| Formula | Symmetry | Case | Functional | Remark | ΔE_f [eV] |
|---|---|---|---|---|---|
| titanium trialuminide | Cmmm | neutral titanium vacancy, 36-atom cell, Ti-rich | PET-OMat-S (machine-learned potential) | - | 1.79 |
| AlGaP2 | P-4m2 | neutral phosphorus vacancy, 32-atom cell, from the pure elements | MACE-MPA-0 (machine-learned potential) | - | 2.99 |
| LaSiY | I4/mmm | neutral native silicon interstitial, 30-atom cell, from the pure elements | PBE | doubtful: it includes the strain energy of another functional's geometry | 0.40 |
| AlInO3 | R3c | neutral interstitial hydrogen, 40-atom cell, from the pure elements | PBEsol | doubtful: it includes the strain energy of another functional's geometry | 1.58 |
| HfTiN | Pmn21 | neutral Hf vacancy, 24-atom cell, from the pure elements | PBE | - | 3.45 |
| Ga5AlP6 | P3m1 | neutral P-on-Ga antisite (site 2 of 5), 36-atom cell, from the pure elements | PBE+D3(BJ) | doubtful: it includes the strain energy of another functional's geometry | 2.61 |
| BiClO4Sc2 | P4/mmm | neutral chlorine vacancy, 32-atom cell, from the pure elements | MACE-MPA-0+D3(BJ) (machine-learned potential) | - | 4.12 |
| 2H-tungsten diselenide | - | neutral interstitial hydrogen, 24-atom cell, Se-rich | PBE | doubtful: it includes the strain energy of another functional's geometry | 1.23 |
| Co2Fe3Ni | P4/mmm | neutral iron-on-nickel antisite defect, 24-atom cell, from the pure elements | PBEsol | - | -0.23 |
| kieserite-type MgH2SeO5 | C2/c | neutral Se-on-Mg antisite, 36-atom cell, from the pure elements | vdW-DF-C09 | doubtful: it includes the strain energy of another functional's geometry | 7.40 |
| InN3Sc2 | P-3m1 | neutral indium-on-scandium antisite defect (site 3 of 3), 48-atom cell, from the pure elements | r²SCAN | - | 4.60 |
| Cd5MgS3Te3 | Pm | neutral sulfur vacancy (next to 2 Cd and 2 Mg), 24-atom cell, from the pure elements | PBE | - | 2.96 |
| BaPtSb | P-6m2 | neutral Sb interstitial, 24-atom cell, from the pure elements | r²SCAN | - | 1.50 |
| AlN2Sc | Cmmm | neutral aluminum vacancy, under +1.6% of biaxial strain in the (110) plane ({100} on the underlying cubic axes), 32-atom cell, from the pure elements | PBEsol | - | 6.31 |
| CdPb2S2Se | P3m1 | neutral selenium-on-sulfur antisite defect (next to 3 Cd and 3 Pb), 24-atom cell, from the pure elements | LDA | - | 0.25 |
| niobium phosphide | I41md | neutral niobium vacancy, 36-atom cell, P-rich | PBEsol | doubtful: it includes the strain energy of another functional's geometry | 2.69 |